{"compound": "orthorhombic potassium barium phosphide KBaP", "space_group": "#62", "method": "r2SCAN+rVV10", "magnetization M [μB/atom]": 0.00}
{"compound": "rhombohedral Cl3Sb", "space_group": "#167", "method": "DFT (r2SCAN)", "magnetization M [μB/atom]": 0.00}
{"compound": "NaInBi", "space_group": "P4/nmm", "method": "r2SCAN+rVV10", "magnetization M [μB/atom]": 0.00}
{"compound": "orthorhombic lanthanum thorium silicide La3ThSi8", "space_group": "#21", "method": "DFT (r2SCAN)", "magnetization M [μB/atom]": 0.00}
{"compound": "orthorhombic GeMnO4", "space_group": "#65", "method": "hybrid DFT (HSE06)", "magnetization M [μB/atom]": 0.00}
{"compound": "rhombohedral Fe6LaPd2Sb24Tl", "space_group": "#148", "method": "DFT (r2SCAN)", "magnetization M [μB/atom]": 0.00}
{"compound": "tetragonal magnesium hafnium nitride MgHfN2", "space_group": "#141", "method": "DFT (r2SCAN)", "magnetization M [μB/atom]": 0.00}
{"compound": "trigonal As2F4HfPr2", "space_group": "#164", "method": "DFT (r2SCAN)", "remark": "4f moments left out", "magnetization M [μB/atom]": 0.00}
{"compound": "K3Na2AlGe2S8", "space_group": "P-1", "method": "DFT (r2SCAN)", "magnetization M [μB/atom]": 0.00}
{"compound": "orthorhombic BO4V", "space_group": "#20", "method": "DFT (r2SCAN)", "magnetization M [μB/atom]": 0.00}
{"compound": "GeS2", "space_group": "Cmmm", "method": "r2SCAN+rVV10", "magnetization M [μB/atom]": 0.00}
{"compound": "rhombohedral Se3Te3", "space_group": "#146", "method": "r2SCAN+rVV10", "magnetization M [μB/atom]": 0.00}
{"compound": "cubic lithium vanadium oxide LiV2O4", "space_group": "#227", "method": "SCAN", "magnetization M [μB/atom]": 0.43}
{"compound": "monoclinic cesium lithium bismuth oxide Cs2LiBiO3", "space_group": "#11", "method": "hybrid DFT (HSE06)", "magnetization M [μB/atom]": 0.00}
{"compound": "monoclinic Al2As4HgSi3", "space_group": "#5", "method": "r2SCAN+rVV10", "magnetization M [μB/atom]": 0.00}
{"compound": "trigonal CuInP2Se6", "space_group": "#163", "method": "HSE06+D3", "magnetization M [μB/atom]": 0.00}
{"compound": "trigonal NbTcGa2Al8 intermetallic", "space_group": "#149", "method": "DFT (r2SCAN)", "magnetization M [μB/atom]": 0.00}
{"compound": "orthorhombic Ge2Se", "space_group": "#65", "method": "hybrid DFT (HSE06)", "magnetization M [μB/atom]": 0.00}
{"compound": "monoclinic iron gallium germanide Fe4Ga11Ge", "space_group": "#10", "method": "DFT (r2SCAN)", "magnetization M [μB/atom]": 0.00}
{"compound": "CuBe3GaO5", "space_group": "R3m", "method": "DFT (r2SCAN)", "magnetization M [μB/atom]": 0.00}
{"compound": "orthorhombic palladium bromide PdBr2", "space_group": "#58", "method": "DFT (r2SCAN)", "magnetization M [μB/atom]": 0.00}
{"compound": "MgHfH4", "space_group": "R-3m", "method": "DFT (r2SCAN)", "magnetization M [μB/atom]": 0.00}
{"compound": "Ga5N4", "space_group": "Pm", "method": "DFT (r2SCAN)", "magnetization M [μB/atom]": 0.00}
{"compound": "triclinic BaLaN3Nb2O3", "space_group": "#1", "method": "hybrid DFT (HSE06)", "magnetization M [μB/atom]": 0.00}